Calculated properties

crystal	space group	functional	result
AgBaO2	Cmcm	r2SCAN	average QTAIM atomic volume of Ag 18.8 Å3; average QTAIM atomic volume of Ba 24.1 Å3; average QTAIM atomic volume of O 14.7 Å3
C7H7LiO4	P21/c	r2SCAN+rVV10	average QTAIM atomic volume of Li 3.1 Å3; average QTAIM atomic volume of H 4.6 Å3; average QTAIM atomic volume of C 10.1 Å3; average QTAIM atomic volume of O 17.9 Å3
Sc3Li3GeS8	R-3m	r2SCAN	average QTAIM atomic volume of Li 3.7 Å3; average QTAIM atomic volume of Sc 10.0 Å3; average QTAIM atomic volume of Ge 10.9 Å3; average QTAIM atomic volume of S 28.7 Å3
SnAgGd3S7	P63	r2SCAN	average QTAIM atomic volume of Ag 17.8 Å3; average QTAIM atomic volume of Gd 16.9 Å3; average QTAIM atomic volume of Sn 16.1 Å3; average QTAIM atomic volume of S 25.7 Å3